Calculated properties

| crystal | symmetry | system | measured | theory | remark | result |
|---|---|---|---|---|---|---|
| CrSi4W | F222, #22 | - | - | optB88-vdW | - | volume 13.1 Å³/atom |
| Cd4SSe2Te | P-4m2, #115 | - | - | PET-OMAD-S (machine-learned potential) | - | elastic constant C44 21.20 GPa; Poisson's ratio (Hill average) 0.364; longitudinal speed of sound in a polycrystal 3.559 km/s; transverse speed of sound in a polycrystal 1.645 km/s; elastic Debye temperature 180.3 K |
| shandite-type In2Ni3Se2 | - | -0.75% (11-20) biaxial strain | - | DFT-r2SCAN | - | lowest optical phonon at the zone centre (negative if imaginary) 78.22 cm⁻¹ |
| nickel phosphorus triselenide | C2/m, #12 | +2.4% (001) biaxial strain | - | rVV10 | not the ground state | net magnetic moment 0.34 μB/atom |
| α-copper indium diselenide | - | +1.6% [110] uniaxial strain | unstrained CuInSe2 (I-42d): band gap 1.04 eV (298 K) | r2SCAN0 | - | computed smallest direct gap 1.595 eV |
| AlB2GaO7Sr | R3, #146 | -1.5% (0001) biaxial strain | - | DFT-r2SCAN | - | energy relative to the unstrained cell 3.618 meV/atom; mean in-plane stress, positive in tension -2.708 GPa |
| Nb2S2Se4Sn | P3m1, #156 | - | - | rVV10 | - | lowest optical phonon at the zone centre (negative if imaginary) 22.87 cm⁻¹ |
| K2ScBiTe4 | P2/m | - | - | DFT-PBEsol | doubtful | mean electron effective mass 0.71 m_e |